Simulation summary

With GW (G₀W₀@PBE), we obtain for F4 K2 Mg1 [I4/mmm] a calculated smallest direct gap of 10.63 eV. Calculations on Cr1 Se4 W1 [P6̄m2] (+4.5% shear strain between [1-100] and [0001]) with rev-vdW-DF2 yield an energy relative to the unstrained cell of 1.855 meV/atom and a shear stress of 0.625 GPa. Calculations on β1-Ni₃Si (+1.2% biaxial strain in the (111) plane) with PET-OMat-S (machine-learned potential) yield a volume of 11 Å³/atom. Calculations on MoWN2 [P-6m2] (on the lattice of CrWN2) with PBEsol yield a mean distance to the nearest neighbour of 2.098 Å and a mean distance from the Mo site to its 6 nearest neighbours of 2.113 Å. With HSE06@PBE, we obtain for Ge1 N8 Si2 Sn3 [Pm] (at 6 GPa) (remark: doubtful: the cell may not be fully relaxed) a calculated smallest direct gap of 2.691 eV. Calculations on Ca1 O6 Ru2 Sr1 [Amm2] with PBEsol yield a volume of 11 Å³/atom. With PBEsol, we obtain for Al2 In1 P3 [I4̄m2] an elastic Debye temperature of 415.0 K. Calculations on Fe6 Ni1 Pt1 [P4/mmm] with PET-OMat-S (machine-learned potential) (remark: doubtful: it relaxed to a cell whose proportions differ from the given one's by over 8%) yield a bulk modulus of 135 GPa.